compound, case, functional, remark, Bader atomic charge q(Al) in the electronic ground state [e], "Al Bader charge (core-hole state, incl. hole charge) [e]"
amorphous Al₂O₃ with 7.2 OH groups/nm², "surface Al atom (bonded to 5 O, and to O of the adsorbate; 1.9 Å below the adsorbate-free surface's top heavy atom) beside intact adsorbed acetone, coverage 0.90 per nm²", r²SCAN on r²SCAN+rVV10 geometries, "one small patch, and a learned potential made the glass; the surface is metastable, as it has a lower form", 2.53, 2.98